{"formula": "orthorhombic Mn1 Se1", "sg": "Amm2", "xc": "r2SCAN shifted to the HSE06 gap", "refractive index at 589 nm (along a)": 2.88, "refractive index at 589 nm (along b)": 2.80, "refractive index at 589 nm (along c)": 2.77, "expt.": "Mn1 Se1 (Fm-3m): refractive index 2.83 (long-wavelength limit, n infinity), refractive index 3.12 (at 589 nm)"}
{"formula": "Zr5Ge2Bi2", "sg": "Cmce", "xc": "r2SCAN", "plasma frequency [eV]": 1.91, "rms Fermi velocity [×10⁵ m/s]": 2.19, "resistivity times mean free path [×10⁻¹⁶ Ω m²]": 33.4, "lowest plasma frequency [eV]": 1.83, "highest plasma frequency [eV]": 1.99, "resistivity times mean free path along best axis [×10⁻¹⁶ Ω m²]": 29.6}
{"formula": "Cs2GdYTe4", "sg": "P-3m1", "case": "155Gd Mössbauer spectrum", "xc": "r2SCAN+rVV10", "isomer shift against a source in SmPd3 (Gd) [mm/s]": 0.54, "quadrupole coupling (Gd) [mm/s]": 0.34, "field gradient Vzz (Gd) [×10²¹ V/m²]": 0.77, "field gradient's asymmetry (Gd)": 0.05}
{"formula": "trigonal Hf1 O8 P2 Rb2", "sg": "P-3", "xc": "r2SCAN", "cohesive energy with spin-orbit coupling [eV/atom]": 5.68}
{"formula": "rhombohedral Ge1 Ni3 Zn3", "sg": "R-3m", "xc": "r2SCAN", "states at the Fermi level [per eV per atom]": 0.43}
{"formula": "orthorhombic Al5 Ba1 Cu2", "sg": "Immm", "xc": "r2SCAN", "computed band gap [eV]": 0.00}
{"formula": "rhombohedral Mg1 Sc3 Zn8", "sg": "R3m", "xc": "r2SCAN", "remark": "metallic, and in good metals electrons carry most of the heat", "bulk over shear modulus": 1.69, "longitudinal sound speed [km/s]": 5.22, "transverse sound speed [km/s]": 3.00, "mean sound speed [km/s]": 3.34, "Debye temperature [K]": 391, "minimum lattice thermal conductivity [W/(m K)]": 0.97}
{"formula": "tetragonal Cu1 Y2 Zr1", "sg": "P4/mmm", "xc": "r2SCAN", "unscreened plasma energy of free electrons [eV]": 3.47, "least unscreened plasma energy over polarisations [eV]": 3.22, "lowest plasmon [eV]": 12.69, "plasmonic quality −ε1/ε2 at 633 nm": 0.29, "sunlight absorbed by an opaque piece [%]": 39, "daylight through a 10 nm film [%]": 28}
{"formula": "orthorhombic Ca2 Cu2 Ga1", "sg": "Immm", "xc": "r2SCAN", "reflectance (450 nm) [%]": 58, "reflectance (550 nm) [%]": 66, "reflectance (633 nm) [%]": 67, "reflectance (650 nm) [%]": 68}
{"formula": "tetragonal Al1 Mn5 Ta4", "sg": "P4/mmm", "xc": "r2SCAN", "volume [Å³/atom]": 14.5}
{"formula": "TmAgS2", "sg": "I41md", "xc": "HSE06", "remark": "4f levels left out", "computed least direct gap [eV]": 3.20}
{"formula": "monoclinic F4 Li1 Tl1 Zn1", "sg": "P21/m", "xc": "r2SCAN", "distance to the next valence band [eV]": 0.00}